First-principles data

The reaction Ru(tmm)(CO)3 → Ru(tmm)(CO)2* + CO* (Ru(tmm)(CO)3 = tricarbonyl(trimethylenemethane)ruthenium) at a full inhibitor layer of aniline (bound by aniline → C6H6N* + ½ H2; 1.9 per nm²), less one molecule per cell, on clean Ru(0001) (1.57 nm² surface unit cell, gas-phase pressure of 10 Pa) was studied in transition-state theory on rev-vdW-DF2//r2SCAN+rVV10 (remark: not checked against measurements; with estimated vibrations), where its Arrhenius activation energy of the reaction from the adsorbed state at 250 °C equals 0.10 eV, its log10(k/s⁻¹) from the adsorbed state at 250 °C equals 12.1, its log10 of the back-reaction rate constant in s⁻¹ at 250 °C equals 10.3 and its log10 of the site-normalized forward reaction rate in s⁻¹ at 250 °C, treating the reaction as irreversible equals 4.2.
The reaction [C4H9O3P]H* + Ru(EtCp)(dmpd) → [C4H9O3P]Ru(EtCp)* + Hdmpd (Ru(EtCp)(dmpd) = (2,4-dimethylpentadienyl)(ethylcyclopentadienyl)ruthenium) at a full inhibitor layer of butylphosphonic acid (bound by BuPO3H2 + OH* → PC4H10O3* + H2O; 3.4 per nm²), less one molecule per cell, on amorphous SiO$_2$ with 4.1×10¹⁴ OH/cm² (1.45 nm² surface unit cell, gas-phase pressure of 10 Pa) was studied in transition-state theory on rev-vdW-DF2//r2SCAN+rVV10 (remark: not checked against measurements; from a constrained structure, not a true saddle; one patch of a glass that a learned potential made; the slab has a lower form; with estimated vibrations), where its Arrhenius activation energy of the reaction from the adsorbed state at 250 °C equals 0.93 eV, its log10(k/s⁻¹) from the adsorbed state at 250 °C equals 4.4, its log10 of the back-reaction rate constant in s⁻¹ at 250 °C equals 3.2 and its log10 of the reactive uptake coefficient at 250 °C equals -7.3.
The reaction Ru(EtCp)2 → C14H17Ru* + H* (by C-H scission; Ru(EtCp)2 = bis(ethylcyclopentadienyl)ruthenium) at a full inhibitor layer of pivalic acid (bound by tBuCOOH → C5H9O2* + ½ H2; 3.4 per nm²), less one molecule per cell, on clean Cu(111) (1.48 nm² surface unit cell, gas-phase pressure of 10 Pa) was studied in transition-state theory on rev-vdW-DF2//r2SCAN+rVV10 (remark: not checked against measurements; the inhibitors move aside, over an unknown barrier; with estimated vibrations), where its Arrhenius activation energy of the reaction from the adsorbed state at 250 °C equals 0.98 eV, its log10(k/s⁻¹) from the adsorbed state at 250 °C equals 4.4, its log10 of the back-reaction rate constant in s⁻¹ at 250 °C equals 6.7 and its log10 of the reactive uptake coefficient at 250 °C equals -11.2.
Within transition-state theory on rev-vdW-DF2//r2SCAN+rVV10, the reaction O-H* + Ru(EtCp)2 → O-Ru(EtCp)* + EtCpH (Ru(EtCp)2 = bis(ethylcyclopentadienyl)ruthenium) at a full inhibitor layer of acetylacetone (enol) (bound by Hacac + OH* → C5H7O2* + H2O; 3.3 per nm²), less one molecule per cell, on amorphous HfO$_2$ with 6.7×10¹⁴ OH/cm² (1.19 nm² surface unit cell, gas-phase pressure of 10 Pa) (remark: not checked against measurements; a higher saddle may lie on the way; crowded by its periodic images; from a constrained structure, not a true saddle; one patch of a glass that a learned potential made; with estimated vibrations) is found to have an Arrhenius activation energy of the reaction from the adsorbed state at 250 °C of 3.13 eV and a log10(k/s⁻¹) from the adsorbed state at 250 °C of -17.7.
The reaction HfCl4 → HfCl4* (between the inhibitors) at a full inhibitor layer of (dimethylamino)trimethylsilane (bound by SiMe3(NMe2) → SiC5H14N* + ½ H2; 2.0 per nm²) on clean W(110) (1.48 nm² surface unit cell, gas-phase pressure of 10 Pa) was studied in transition-state theory on r2SCAN+rVV10 (remark: not checked against measurements; from a constrained structure, not a true saddle; the inhibitors move aside, over an unknown barrier; the top may be a constrained point on the way into the layer; with estimated vibrations), where its Arrhenius activation energy of the reaction from the adsorbed state at 250 °C equals 0.27 eV, its log10 of the forward prefactor in s⁻¹ at 250 °C, with the adsorbed state as the initial state equals 12.1, its log10(k/s⁻¹) from the adsorbed state at 250 °C equals 9.5, its log10 of the back-reaction rate constant in s⁻¹ at 250 °C equals -3.3 and its log10 of the reactive uptake coefficient at 250 °C equals -4.3.
Within transition-state theory on optB88-vdW//r2SCAN+rVV10, the reaction Ru(EtCp)2 → C14H17Ru* + H* (by C-H scission, on the surface's metal atoms; Ru(EtCp)2 = bis(ethylcyclopentadienyl)ruthenium) at a full inhibitor layer of hexafluoroacetylacetone (enol) (bound by Hhfac → C5HO2F6* + ½ H2; 2.8 per nm²) on pristine TiN(100) (1.78 nm² surface unit cell, gas-phase pressure of 10 Pa) (remark: not checked against measurements; from a constrained structure, not a true saddle; its electronic state is in doubt; with estimated vibrations) is found to have an Arrhenius activation energy of the reaction from the adsorbed state at 250 °C of 3.36 eV, a log10(k/s⁻¹) from the adsorbed state at 250 °C of -18.9 and a log10 of the reactive uptake coefficient at 250 °C of -30.0.
Within transition-state theory on r2SCAN+rVV10, the reaction Mo(PhEt)2 → C16H19Mo* + H* (by C-H scission; Mo(PhEt)2 = bis(ethylbenzene)molybdenum) at a full inhibitor layer of ethanol (bound by EtOH → C2H5O* + ½ H2; 5.9 per nm²), less one molecule per cell, on clean Mo(110) (1.54 nm² surface unit cell, gas-phase pressure of 10 Pa) (remark: not checked against measurements; an unconfirmed saddle; the inhibitors move aside, over an unknown barrier; the reference layer relaxed to a lower form; with estimated vibrations) is found to have an Arrhenius activation energy of the reaction from the adsorbed state at 250 °C of 0.69 eV, a log10 of the forward prefactor in s⁻¹ at 250 °C, with the adsorbed state as the initial state of 12.5, a log10(k/s⁻¹) from the adsorbed state at 250 °C of 5.9, a log10 of the back-reaction rate constant in s⁻¹ at 250 °C of 2.1 and a log10 of the reactive uptake coefficient at 250 °C of -6.0.
Within transition-state theory on HSE06-D3(BJ)//r2SCAN+rVV10, the reaction MoOF3* + H2 → MoHOF2* + HF on amorphous Si3N4 with 4.3 NH2 and 4.3 NH per nm², carrying the product of N-H* + MoOF4 → N-MoOF3* + HF (1.16 nm² cell, gas at 10 Pa) (remark: not checked against measurements; an unconfirmed saddle; its edge-sharing tetrahedra may be unusually reactive; one patch of a glass that a learned potential made; the slab has a lower form; with estimated vibrations) is found to have an Arrhenius activation energy of the reaction from the adsorbed state at 250 °C of 1.56 eV, a log10(k/s⁻¹) from the adsorbed state at 250 °C of -3.1, a log10 of the back-reaction rate constant in s⁻¹ at 250 °C of 5.7 and a log10 of the reactive uptake coefficient at 250 °C of -15.9.
Within transition-state theory on optB88-vdW//r2SCAN+rVV10, the reaction O-H* + HfCl4 → O-HfCl3* + HCl at a full inhibitor layer of acetic acid (bound by AcOH + OH* → C2H3O2* + H2O; 5.7 per nm²), less one molecule per cell, on native cobalt oxide, modelled as wurtzite CoO(0001) with 5.7 bridging OH/nm² (1.40 nm² surface unit cell, gas-phase pressure of 10 Pa) (remark: not checked against measurements; from a constrained structure, not a true saddle; the products lie above the transition state; this method nearly closes the oxide's gap; with estimated vibrations) is found to have an Arrhenius activation energy of the reaction from the adsorbed state at 250 °C of 0.86 eV, a log10(k/s⁻¹) from the adsorbed state at 250 °C of 4.8 and a log10 of the reactive uptake coefficient at 250 °C of 0.0.
The reaction O-H* + Ru(tmm)(CO)3 → O-Ru(CO)3(tmm·H)* (Ru(tmm)(CO)3 = tricarbonyl(trimethylenemethane)ruthenium) at a full inhibitor layer of trimethoxy(propyl)silane (bound by Si(nPr)(OMe)3 + H* → SiC5H13O2* + CH4O; 2.0 per nm²), less one molecule per cell, on amorphous TiO$_2$ with 4.1×10¹⁴ OH/cm² (1.46 nm² surface unit cell, gas-phase pressure of 10 Pa) was studied in transition-state theory on optB88-vdW//r2SCAN+rVV10 (remark: not checked against measurements; one patch of a glass that a learned potential made; with estimated vibrations), where its Arrhenius activation energy of the reaction from the adsorbed state at 250 °C equals 1.20 eV, its log10(k/s⁻¹) from the adsorbed state at 250 °C equals 0.9, its log10 of the back-reaction rate constant in s⁻¹ at 250 °C equals 1.8 and its log10 of the site-normalized forward reaction rate in s⁻¹ at 250 °C, treating the reaction as irreversible equals -3.6.
Within transition-state theory on rev-vdW-DF2//r2SCAN+rVV10, the reaction O-H* + MoO2Cl2 → O-MoO2Cl* + HCl at a full inhibitor layer of aniline (bound by aniline + OH* → C6H6N* + H2O; 4.5 per nm²), less one molecule per cell, on amorphous Al$_2$O$_3$ with 7.2×10¹⁴ OH/cm² (1.11 nm² surface unit cell, gas-phase pressure of 10 Pa) (remark: not checked against measurements; from a constrained structure, not a true saddle; one patch of a glass that a learned potential made; the slab has a lower form; with estimated vibrations) is found to have an Arrhenius activation energy of the reaction from the adsorbed state at 400 °C of 0.58 eV, a log10(k/s⁻¹) from the adsorbed state at 400 °C of 8.9 and a log10 of the reactive uptake coefficient at 400 °C of -6.3.
The reaction O-H* + Mo(PhEt)2 → O-Mo(PhEt)(PhEt·H)* (Mo(PhEt)2 = bis(ethylbenzene)molybdenum) on amorphous Ta2O5 with 4.7 OH per nm² (1.27 nm² cell, gas at 10 Pa) was studied in transition-state theory on rev-vdW-DF2//r2SCAN+rVV10 (remark: this method missed its lab check on sticking probabilities; a lower path may exist; crowded by its periodic images; one patch of a glass that a learned potential made; the slab has a lower form), where its Arrhenius activation energy of the reaction from the adsorbed state at 250 °C equals 1.17 eV, its log10(k/s⁻¹) from the adsorbed state at 250 °C equals 1.2 and its log10 of the site-normalized forward reaction rate in s⁻¹ at 250 °C, treating the reaction as irreversible equals -3.0.